Compound	Symmetry	Case	Theory	Result
Na2VPN4	I-4	-	r²SCAN	net moment 0.00 μB/atom
Pt2AcSi2	I4/mmm	-	r²SCAN	net moment 0.00 μB/atom
LiGaGeO4	P4122	-	HSE	calculated band gap 4.81 eV
InYF6	P-6	-	r2SCAN+rVV10	net moment 0.00 μB/atom
WSe2, doped with 10^20.65 cm⁻³ Nb, grown at 1100 °C with anion share 0.62 and 10^−1.5 bar of hydrogen, annealed at 475 °C	-	-	VASP (PBEsol)	log10 of the holes per cm³ 20.65; acceptor level 0.0789 eV; log10 of the solubility per cm³ 21.23; supersaturation -0.415 eV
PbHfGeTe4	P21/m	-	r²SCAN	density 6.70 g/cm³; energy above competing phases 53 meV/atom; cohesive energy 3.70 eV/atom
TaGaZnMg3O8	R3m	ion: Mn4+	r2SCAN+U, scaled to measurement	energy of Mn⁴⁺'s ²E line from r2SCAN+U 1.87 eV
Na-O defect in AlN	-	-	HSE06 with charge correction, and PBE+U band edges corrected to HSE06	level above the valence edge 1.634 eV
AlScCO	P6_3mc	-	r2SCANh	net moment 0.00 μB/atom
cubic perovskite ZnAgF3	-	-	HSE	calculated least direct gap 4.59 eV
Mo3W5Na16O32	P-43m	-	BEEF-vdW	net moment 0.00 μB/atom
YScAu2	Fm-3m	-	r2SCAN+rVV10, from the elastic constants	longitudinal sound speed of a polycrystal 3.64 km/s; shear sound speed of a polycrystal 1.50 km/s; Debye temperature from the elastic constants 182 K
Si: the Si(001) surface with 1 C, 2 O and 3 H added, structure 01ff58	-	-	our DFT code (PBEsol)	energy from the start -0.32 eV
Pd2BaSi	Pnma	-	r²SCAN	volume 20.9 Å³/atom
PtReSc2	Fm-3m	-	r2SCAN+rVV10	calculated band gap 0.00 eV
HfZrBi	P4/nmm	-	r2SCAN+rVV10	volume 24.2 Å³/atom